Computed values

clean (100)-oriented TiN surface, reaction Hhfac → hfac* + H* (by O-H scission, with the H going to the surface's N; Hhfac = hexafluoroacetylacetone (enol)), 1.16 nm² of surface per supercell by optB88-vdW//r2SCAN+rVV10 (remark: not checked against measurements) => reaction energy (from the separated reactants to the adsorbed products) -2.57 eV
non-crystalline SiO₂ with 4.1 surface OH groups per square nanometer, reaction Mo(cht)(CO)3 → Mo(cht)(CO)2* + CO (Mo(cht)(CO)3 = tricarbonyl(cycloheptatriene)molybdenum) at a full inhibitor layer of (dimethylamino)trimethylsilane (bound by SiMe3(NMe2) + H* → SiC3H9* + C2H7N; 2.8 per nm²), less one molecule per cell,, 1.45 nm² of surface per supercell by r2SCAN+rVV10 (remark: not checked against measurements; one patch of a glass that a learned potential made; the slab has a lower form) => reaction energy (from the separated reactants to the adsorbed products) 0.80 eV, reaction energy (from the separated reactants to the separated products) 0.93 eV
reaction Al(CH3CH(CH2)CH3)(Me-amd)* → Al(Me-amd)* + CH3CH(CH2)CH3* on Al-terminated RuAl(100), Me-amd: N,N'-dimethylacetamidinate by RPBE//rev-vdW-DF2 (remark: this method puts whole depositions too far uphill) => reaction energy (each species adsorbed separately) 0.39 eV
the reaction O2* → 2 O* on Ru(0001) precovered with 5.9 O per nm², 1.02 nm² cell by r2SCAN+rVV10//rev-vdW-DF2 (remark: not checked against measurements) => reaction energy (each species adsorbed separately) -3.01 eV
surface decomposition of SiCl₂N(CH₃)₂* to SiClN(CH₃)₂* + Cl* on the Si termination of tetragonal-phase MoSi₂(112) by optB88-vdW//rev-vdW-DF2 (remark: not checked against measurements) => reaction energy (each species adsorbed separately) -0.07 eV
fragmentation of adsorbed SiBr₂N(CH₃)₂ into N(CH₃)₂ and SiBr₂ adspecies on Si-terminated TaSi₂(101̄2) by RPBE//rev-vdW-DF2 (remark: not checked against measurements) => reaction energy (each species adsorbed separately) 0.27 eV
bare Cu(111), reaction Ru(EtCp)2 → C14H17Ru* + H* (by C-H scission; Ru(EtCp)2 = bis(ethylcyclopentadienyl)ruthenium), 0.88 nm² cell by r2SCAN+rVV10 (remark: not checked against measurements) => reaction energy (from the separated reactants to the adsorbed products) -1.02 eV
elementary step IrCl(CO)₂* → IrCl(CO)* + CO* on IrAl(110) with mixed Al/Ir termination by RPBE//rev-vdW-DF2 (remark: this method puts whole depositions too far uphill) => reaction energy (each species adsorbed separately) -0.74 eV